DFT-PBEsol run on CdHgSe2 in P3m1 finished: density = 6.822 g/cm³, mean distance to the nearest neighbour = 2.647 Å, lattice constant a = 4.329 Å, lattice constant c = 7.062 Å, mean distance from the Se site to its 4 nearest neighbours = 2.650 Å
GW (G₀W₀@PBEsol) run on gallium arsenide (GaAs), at 2 GPa finished: theoretical smallest direct gap = 1.553 eV; vs experiment: GaAs (sphalerite, F-43m) at ambient pressure: band gap = 1.42 eV (298 K)